Calculated properties

[PET-MAD-S 1.6 (machine-learned potential)] Ga7P6As (space group R3m): ΔE_f = -0.5 eV per atom
[PET-OMat-S (machine-learned potential)] MgPb2SSe2 (space group P-3m1): ΔE_f = -0.8 eV per atom
[rev-vdW-DF2] ordered MoSe0.75Te1.25 (space group P3m1): ΔE_f = -0.4 eV per atom
[MACE-MPA-0 (machine-learned potential)] Ti4In2CN (space group P-3m1): ΔE_f = -0.9 eV per atom